dimer-reconstructed Si(100)-(2×1) surface with each dimer atom capped by one Cl, etch step (*Si)2GeCl2 + Cl(g) → (*Si)GeCl3 + *Si• (Cl• breaking the Ge-Si back bond, from the Ge side; once the site has reacted with 1 Cl2; Ge in place of the reacting Si atom), periodic surface cell, 1.18 nm² in area by r²SCAN+rVV10 (remark: includes the strain of a crowded layer) => bond distance of the new Ge–Cl bond in the final state 2.16 Å